Task: estimate the PBEsol on HSE06 geometries result for a vacancy of Zn in wurtzite ZnO (P63mc) (charge -1, spin 1/2, about Cs symmetry, nucleus: Zn with 4 O at 1.96 to 1.98 Å, 3.56 Å from the atom with the most spin) (remark: the isotropic part lacks core polarization).
Answer: isotropic ⁶⁷Zn hyperfine coupling a -3.10 MHz and axial ⁶⁷Zn hyperfine coupling b (A∥ = a + 2b) -0.45 MHz